r2SCAN run on D022 VPt3 in I4/mmm, +1.5% uniaxial strain along [110], other dimensions held finished: nearest-neighbor distance averaged over all atoms = 2.730 angstrom, shortest bond length from V to its first coordination sphere = 2.730 angstrom, distance from vanadium to the furthest atom in its first coordination sphere = 2.773 angstrom
PBEsol run on MgHg2S3 in Immm, on the lattice of MgCd2S3 finished: nearest-neighbor distance averaged over all atoms = 2.631 angstrom, mean Hg-site bond distance (CN = 6) = 2.699 angstrom
r2SCAN+D3(BJ) run on ZrSn2S3Se3 in P3m1, on the lattice of ZrPt2S3Se3 finished: nearest-neighbor distance averaged over all atoms = 2.587 angstrom, mean Sn-site bond distance (CN = 6) = 2.569 angstrom
r2SCAN run on KScO2 in P63/mmc, on the lattice of KLuO2 finished: nearest-neighbor distance averaged over all atoms = 2.364 angstrom, mean Sc-site bond distance (CN = 6) = 2.214 angstrom
r2SCAN run on trigonal CaMgPd2Si2 in P-3m1, no. 164, fixed CaMgPd2Ga2 cell finished: nearest-neighbor distance averaged over all atoms = 2.696 angstrom, mean Si-site bond distance (CN = 10) = 2.859 angstrom
r2SCAN run on tetragonal Pt2CuAl in P4/mbm, no. 127, fixed Pt2PdAl cell finished: nearest-neighbor distance averaged over all atoms = 2.682 angstrom, mean Cu-site bond distance (CN = 12) = 2.759 angstrom
r2SCAN run on zinc-blende BN, [110]–[001] shear strain: +4.5% finished: nearest-neighbor distance averaged over all atoms = 1.534 angstrom, shortest bond length from N to its first coordination sphere = 1.534 angstrom, distance from nitrogen to the furthest atom in its first coordination sphere = 1.598 angstrom
r2SCAN run on tetragonal AgGaSi5 in P4/mmm, no. 123, fixed AgGaAl5 cell finished: nearest-neighbor distance averaged over all atoms = 2.783 angstrom, mean radius of the first coordination shell around the silicon site = 2.790 angstrom
r2SCAN run on monoclinic KSiH3 in P21/m, no. 11, fixed RbSiH3 cell finished: nearest-neighbor distance averaged over all atoms = 1.816 angstrom, mean K-site bond distance (CN = 9) = 3.003 angstrom
r2SCAN run on orthorhombic InGa2Al2As5 in Imm2, no. 44, fixed InGa2Al2P5 cell finished: nearest-neighbor distance averaged over all atoms = 2.389 angstrom, mean As-site bond distance (CN = 4) = 2.405 angstrom
PBEsol run on tetragonal Ta2Zr2Ru in I4/mmm, no. 139, fixed Ta2Nb2Ru cell finished: nearest-neighbor distance averaged over all atoms = 2.755 angstrom, mean Zr-site bond distance (CN = 8) = 2.848 angstrom
r2SCAN run on tetragonal InGa3N4 in P-4m2, no. 115, uniaxial [100] strain of +2.25%, laterally clamped finished: nearest-neighbor distance averaged over all atoms = 1.995 angstrom, shortest bond length from N to its first coordination sphere = 1.968 angstrom, distance from nitrogen to the furthest atom in its first coordination sphere = 2.152 angstrom